Calculated properties

We ran GGA-PBEsol on NbCoSi (Pnma) and found that its heat of formation is -0.81 eV per atom.
We ran r²SCAN on Zr2O(AsO4)2 (Cmce) and found that its atomic volume is 14.4 Å³/atom.
We ran HSE06 on Gd15CuO24 (R-3) and found that its calculated minimum direct band gap is 2.35 eV and its calculated band gap including spin-orbit coupling is 2.32 eV.
We ran r2SCAN+rVV10 on VS (#12) and found that its heat of formation is -1.24 eV per atom. In experiments on VS (B8, P63/mmc), the formation enthalpy is -188 kJ/mol (298 K).
When the (111) face of ReTi (#221) is calculated with GGA-PBEsol, the E_vac − EF is 4.12 eV.
When the (310) face of Mg4S3O16Se (#115) is calculated with r²SCAN, the surface energy is 0.47 J m-2.
When the (11-3) face of Ti4HfN (#15) is calculated with r²SCAN, the E_vac − EF is 3.44 eV.
When CuS2 (Pa-3) is calculated with r²SCAN, the heat of formation is -0.19 eV per atom.
When the (310) face of Ga2BeSiN4 (#33) is calculated with r²SCAN, the surface energy is 1.86 J m-2.
We ran HSE06 on brownmillerite-type GaFeCa2O5 and found that its calculated minimum direct band gap is 3.33 eV, its crystal density is 4.28 g cm⁻³ and its decomposition energy (negative if stable) is 1 meV atom⁻¹.
When the (001) face of Ru2TmSi2 (#139) (another cut) is calculated with r²SCAN, the surface energy is 1.71 J m-2.
When the (11-2) face of Na2As7Te12 (#12) is calculated with r²SCAN (remark: perhaps lowered by a distortion), the surface energy is 0.08 J m-2.
We ran r2SCAN+rVV10 on the (112) face of PdCs8I6 (#139) and found that its surface energy is 0.26 J m-2.
We ran r²SCAN on Ir32ZnAl31 (R3m) and found that its atomic volume is 13.5 Å³/atom.
When a neutral nitrogen monovacancy (V_N) in MoGdN3 (#15) (N-rich) is calculated with r²SCAN, the defect formation energy is 2.60 eV.
We ran HSE06 on Sr3NaSiS3 (#111) and found that its calculated band gap Eg is 0.72 eV.
We ran r²SCAN on Na3NbO4 (P4122) and found that its modulus of rigidity is 52 GPa and its Young's modulus is 126 GPa.
When Ti2HfPdS6 (#148) is calculated with r²SCAN, the modulus of rigidity is 34 GPa and the Young's modulus is 87 GPa.
When Ba4C7 (#19) is calculated with r2SCAN+rVV10, the heat of formation is -0.12 eV per atom.
When BeB2C2 (P-3m1) is calculated with r²SCAN, the heat of formation is 0.04 eV per atom.
We ran r²SCAN on VFe4Co3 (R-3m) and found that its B0 is 188 GPa.
We ran r²SCAN on the (210) surface of InGa3Sb4 (Pmn21) and found that its valence band maximum below the vacuum level is 4.70 eV.
We ran HSE06 on BeNaP (#194) and found that its calculated band gap Eg is 2.19 eV.
When Hg3CaO2 (#12) is calculated with r²SCAN, the heat of formation is -1.23 eV per atom.